DFT results

SrGaP₂O₈ (No. 12)
functional: MACE-MPA-0 (machine-learned potential)
Voigt–Reuss–Hill shear modulus: 31.35 GPa
Young's modulus (Voigt–Reuss–Hill average): 80.63 GPa
Voigt-Reuss-Hill Poisson ratio ν_VRH: 0.286
longitudinal sound velocity vl (polycrystalline): 5.389 km s⁻¹
transverse sound velocity vt of the polycrystalline aggregate: 2.951 km s⁻¹
Debye temperature (elastic): 413.0 K

CdAl7 (Fm-3m)
functional: MACE-MPA-0 (machine-learned potential)
Voigt–Reuss–Hill shear modulus: 23.54 GPa
Young's modulus (Voigt–Reuss–Hill average): 64.29 GPa
elastic constant C11: 113.5 GPa
elastic constant C12: 62.50 GPa
elastic constant C44: 22.34 GPa
Voigt-Reuss-Hill Poisson ratio ν_VRH: 0.365

Fe₅In (No. 65)
functional: MACE-MPA-0 (machine-learned potential)
Voigt–Reuss–Hill shear modulus: 66.92 GPa
Young's modulus (Voigt–Reuss–Hill average): 174.9 GPa
Voigt-Reuss-Hill Poisson ratio ν_VRH: 0.307
longitudinal sound velocity vl (polycrystalline): 5.413 km s⁻¹
transverse sound velocity vt of the polycrystalline aggregate: 2.857 km s⁻¹
Debye temperature (elastic): 401.4 K

TiMoNiGa₅ (No. 25)
functional: PET-OMat-S (machine-learned potential)
Voigt–Reuss–Hill shear modulus: 65.17 GPa
Young's modulus (Voigt–Reuss–Hill average): 165.6 GPa
Voigt-Reuss-Hill Poisson ratio ν_VRH: 0.271
longitudinal sound velocity vl (polycrystalline): 5.205 km s⁻¹
transverse sound velocity vt of the polycrystalline aggregate: 2.918 km s⁻¹
Debye temperature (elastic): 392.5 K

TlLuTe₂ (No. 194)
functional: DFT (PBEsol)
Voigt–Reuss–Hill shear modulus: 21.22 GPa
Young's modulus (Voigt–Reuss–Hill average): 53.34 GPa
elastic constant C11: 58.43 GPa
elastic constant C12: 21.68 GPa
elastic constant C13: 25.53 GPa

A15 Mo₃Ge
functional: MACE-MPA-0 (machine-learned potential)
Voigt–Reuss–Hill shear modulus: 94.50 GPa
Young's modulus (Voigt–Reuss–Hill average): 253.7 GPa
elastic constant C11: 425.5 GPa
elastic constant C12: 190.1 GPa
elastic constant C44: 81.56 GPa
Voigt-Reuss-Hill Poisson ratio ν_VRH: 0.343

Mn₅Fe₆Si (No. 71)
functional: MACE-MPA-0 (machine-learned potential)
Voigt–Reuss–Hill shear modulus: 90.69 GPa
Young's modulus (Voigt–Reuss–Hill average): 217.7 GPa
Voigt-Reuss-Hill Poisson ratio ν_VRH: 0.200
longitudinal sound velocity vl (polycrystalline): 5.493 km s⁻¹
transverse sound velocity vt of the polycrystalline aggregate: 3.363 km s⁻¹
Debye temperature (elastic): 496.9 K

Cs₄MgCdGe₂ (No. 12), cell parameters taken from Cs₄MgCdPb₂
functional: PET-MAD-S 1.6+D3(BJ) (machine-learned potential)
Voigt–Reuss–Hill shear modulus: 3.30 GPa
Young's modulus (Voigt–Reuss–Hill average): 8.05 GPa
Voigt-Reuss-Hill Poisson ratio ν_VRH: 0.221
longitudinal sound velocity vl (polycrystalline): 1.617 km s⁻¹
transverse sound velocity vt of the polycrystalline aggregate: 0.967 km s⁻¹
Debye temperature (elastic): 87.72 K